Task: estimate the HSE result for a (1 0 0)-oriented surface of Al2ZnSc2 in P4/mbm, no. 127 (6.5 Å thick).
Answer: work function 3.46 eV

Task: estimate the sX-LDA result for a (1 0 0)-oriented surface of AlScGe in Cmcm, no. 63 (9.8 Å thick).
Answer: work function 4.03 eV

Q: What does DFT-LDA give for a (1 1 0)-oriented surface of MoTi5 in P-1, no. 2 (7.9 Å thick)?
A: The work function is 3.47 eV.

Q: What does HSE give for a (1 1 0)-oriented surface of ZnNi2Mn in Fm-3m, no. 225 (4.0 Å thick) (remark: doubtful)?
A: The work function is 4.00 eV.

Task: estimate the r²SCAN result for a (1 1 0)-oriented surface of Ti2Se in C2/m, no. 12 (9.8 Å thick).
Answer: work function 3.47 eV

Q: What does r²SCAN give for a (1 0 0)-oriented surface of CuNi3 in Imm2, no. 44 (6.1 Å thick)?
A: The work function is 4.45 eV.

Task: estimate the r²SCAN result for a sheet of MoVS4.
Answer: work function 6.14 eV

Q: What does GGA-PBEsol give for a (1 1 0)-oriented surface of FeSc2Mg in P4/mmm, no. 123 (8.8 Å thick)?
A: The work function is 3.73 eV.

Task: estimate the optB88-vdW result for a (0 0 1)-oriented surface of In2CuAu6 in P4_2/mnm, no. 136 (4.0 Å thick).
Answer: work function 4.28 eV

Task: estimate the r²SCAN result for a (100) film of Pd5Ni7 (about 12 Å thick ({10-12} on the underlying hexagonal axes)).
Answer: work function 4.75 eV

Q: What does r²SCAN give for a (1 1 0)-oriented surface of Ni3CoSc4 in P4/mmm, no. 123 (6.6 Å thick) (remark: doubtful)?
A: The work function is 3.75 eV.

Task: estimate the r²SCAN+SOC result for a (10-10)-oriented surface of D019 SnTi3 in P6_3/mmc, no. 194 (15.2 Å thick).
Answer: work function 4.32 eV

Task: estimate the GGA-PBEsol result for a thin film exposing the (110) face of AlPt2Ti (roughly 8 Å in thickness, outermost Al sites occupied by Sn).
Answer: work function 4.42 eV

Task: estimate the HSE result for a (1 0 1)-oriented surface of ZnNb4Si in P4/mcc, no. 124 (5.9 Å thick).
Answer: work function 3.98 eV

Task: estimate the GGA-PBEsol result for a (0 0 1)-oriented surface of BaAs2P in C2/m, no. 12 (9.0 Å thick).
Answer: work function 2.46 eV

Q: What does HSE12s give for a (1 1 0)-oriented surface of CoRuY2 in Fm-3m, no. 225 (11.8 Å thick) (remark: doubtful)?
A: The work function is 3.28 eV.

Task: estimate the GGA-PBEsol result for a (0 0 1)-oriented surface of GaPtBa in P2_13, no. 198 (13.6 Å thick).
Answer: work function 2.99 eV

Task: estimate the r²SCAN result for a (11-20)-oriented surface of Al2Cu2Pt in P3m1, no. 156 (6.1 Å thick).
Answer: work function 4.67 eV

Task: estimate the vdW-DF-C09 result for a (10-11)-oriented surface of Cu3Si2 in R-3m, no. 166 (9.3 Å thick).
Answer: work function 4.58 eV

Q: What does MS-B86bl give for a (0001)-oriented surface of AuCo2Sc4 in R-3m, no. 166 (14.2 Å thick)?
A: The work function is 2.57 eV.

Task: estimate the BLYP result for a (11-20)-oriented surface of TiTaSi2 in R-3m, no. 166 (7.1 Å thick).
Answer: work function 3.97 eV

Task: estimate the HSE result for a Bi-on-Sn substitution (Bi_Sn) (next to 4 S and 2 Te) in a sheet of Sn2S3Te (substituted fraction x = 1/12) (remark: doubtful).
Answer: work function 6.18 eV

Task: estimate the r²SCAN result for a (110) film of NbRhAl2 (about 8 Å thick (on the ordered crystal's own axes), with Co for the outermost Al) (remark: doubtful).
Answer: work function 4.40 eV

Task: estimate the r²SCAN result for a (1 0 0)-oriented surface of AgBaSb in I4_1md, no. 109 (7.1 Å thick).
Answer: work function 3.33 eV